Calculated properties

SrPbHgCl$_{6}$ (P$\bar{3}$1c, no. 163)
functional: r²SCAN+rVV10
number of 6s electrons per lead atom in filled states: 2.0
occupied Pb 6s band center relative to the valence band maximum: -6.00 eV
number of 6p electrons per lead atom in filled states: 1.2
number of 5d electrons per mercury atom in filled states: 10
occupied Hg 5d band center relative to the valence band maximum: -5.44 eV
number of 3p electrons per chlorine atom in filled states: 5.6

Rb$_{2}$KInSb$_{2}$ (Ibam, no. 72)
functional: r²SCAN+rVV10
number of 4p electrons per rubidium atom in filled states: 6.0
occupied Rb 4p band center relative to the valence band maximum: -12.04 eV
number of 3p electrons per potassium atom in filled states: 6.0
occupied K 3p band center relative to the valence band maximum: -14.53 eV
number of 5s electrons per indium atom in filled states: 1.2
occupied In 5s band center relative to the valence band maximum: -5.19 eV

La$_{5}$Ag$_{2}$N$_{2}$ (Ima2, no. 46)
functional: r²SCAN+rVV10
number of 5d electrons per lanthanum atom in filled states: 1.9
occupied La 5d band center relative to the Fermi level: -1.84 eV
number of 4f electrons per lanthanum atom in filled states: 0.2
occupied La 4f band center relative to the Fermi level: -2.11 eV
number of 4d electrons per silver atom in filled states: 9.7
occupied Ag 4d band center relative to the Fermi level: -5.14 eV

Na$_{2}$ZnGe$_{2}$S$_{6}$ (Cc, no. 9)
functional: DFT (r2SCAN)
number of 3d electrons per zinc atom in filled states: 10
occupied Zn 3d band center relative to the valence band maximum: -5.68 eV
number of 4s electrons per germanium atom in filled states: 1.2
occupied Ge 4s band center relative to the valence band maximum: -9.86 eV
number of 4p electrons per germanium atom in filled states: 2.2
number of 3p electrons per sulfur atom in filled states: 4.8